Computed values

We ran r2SCAN on LaFeSb2 [Pmma] and found that its 5s orbital population per Sb atom (occupied states) is 1.6, its occupied Sb 5s band center relative to the Fermi level is -9.69 eV, its 5p orbital population per Sb atom (occupied states) is 3.6 and its occupied Sb 5p band center relative to the Fermi level is -3.08 eV.

We ran r²SCAN+rVV10 on Bi2Ge3Te6 [R3m, #160] and found that its compression modulus is 32 GPa.

We ran r²SCAN+rVV10 on C12H16S2 [Pc, #7] and found that its C–H nearest-neighbor distance is 1.09 Å, its nearest-neighbour spacing d(C–C) is 1.21 Å and its C–S nearest-neighbor distance is 1.67 Å.

We ran r2SCAN on Os4Nd3Ge13 [Pm-3n, #223] and found that its N_5d(EF) of Nd in states/(eV·Nd atom) is 0.35, its N_5d(EF) of Os in states/(eV·Os atom) is 0.63, its N_4s(EF) of Ge in states/(eV·Ge atom) is 0.035 and its N_4p(EF) of Ge in states/(eV·Ge atom) is 0.30.

When Co2Sc7Te2 [Imm2, #44] is calculated with r2SCAN, the modulus of elasticity in shear is 33.6 GPa, the Young's modulus is 87.6 GPa, the negative ratio of transverse to axial strain is 0.30, the mass per unit volume is 4.87 g/cm^3, the hydrostatic bulk modulus is 74.0 GPa and the elastic anisotropy (universal index) is 0.23.

We ran r²SCAN+rVV10 on IrAg3Br2Cl6 [C2/m, #12] and found that its magnetisation μ0M is 0.020 T and its P(EF) is 0.0 %.

We ran r²SCAN+U on TlNpSnBr6 [P-31c] and found that its Np–Br nearest-neighbor distance is 2.91 Å, its Sn–Br nearest-neighbor distance is 2.99 Å and its Tl–Br nearest-neighbor distance is 3.34 Å.

We ran r2SCAN on Ni6ZnP [R-3m] and found that its lightness (L*) is 78, its a* is 0.00, its colour coordinate b* is 2 and its chroma C* is 2.